Simulation summary

1. TiSi₂ [Fddd, #70], substitutional Sn on the Si site, a < b < c axis setting: RPBE (remark: not checked against measurements) formation energy relative to that of Sn's most stable site (extreme Ti-rich limit, where a native defect costs no energy) 0.00 eV, formation energy relative to that of Sn's most stable site (extreme Si-rich limit, where a native defect costs no energy) 1.12 eV, formation energy relative to that of Sn's most stable site (chemical potentials midway between their two extremes) 0.00 eV
2. RuAl [Pm-3m, #221], substitutional Sn on the Al site: DFT-PBEsol (remark: not checked against measurements) formation energy relative to that of Sn's most stable site (extreme Ru-rich limit, where a native defect costs no energy) 0.00 eV, formation energy relative to that of Sn's most stable site (extreme Al-rich limit, where a native defect costs no energy) 0.22 eV, formation energy relative to that of Sn's most stable site (chemical potentials midway between their two extremes) 0.00 eV
3. CoSi₂ [Fm-3m, #225], substitutional Sn on the Si site: DFT-PBEsol (remark: not checked against measurements) formation energy relative to that of Sn's most stable site (extreme Co-rich limit, where a native defect costs no energy) 0.00 eV, formation energy relative to that of Sn's most stable site (extreme Si-rich limit, where a native defect costs no energy) 0.00 eV, formation energy relative to that of Sn's most stable site (chemical potentials midway between their two extremes) 0.00 eV